{"compound": "SiO2(101) (α-cristobalite, 4.9 single silanols/nm²)", "system": "reaction O-AlMeCl* + H2O2 → O-AlCl(OMe)* + H2O (oxidant's insertion; following O-H* + AlMe2Cl → O-AlMeCl* + CH4; the grafted Al is bonded to one O and one OH of the surface), slab area 1.63 nm² per cell", "method": "r2SCAN+rVV10", "remark": "not checked against measurements", "E(pre-reaction complex) − E(surface) − E(gas-phase reactant) [eV]": -0.93, "E(separated products) − E(separated reactants) [eV]": -3.82, "ΔE_rxn (separated reactants → separated products, best site found) [eV]": -4.00, "relative energy of the adsorbed product state before desorption (separated reactants = 0) [eV]": -4.42, "volatile by-product desorption energy [eV]": 0.60}
{"compound": "(2×1)-reconstructed Si(100) carrying one H on every dimer atom", "system": "etch step (*Si)SiBr3 + Br(g) → *Si• + SiBr4(g) (Br• breaking the last Si-Si back bond; once the site has reacted with 2 HBr), 1.18 nm^2 surface supercell", "method": "HSE06-D3(BJ)//r2SCAN+rVV10 with a ωB97M-V cluster correction", "remark": "not checked against measurements; without the halogen atom's spin-orbit coupling", "E_ads of the reactant prior to reaction (more negative = stronger binding) [eV]": -0.26}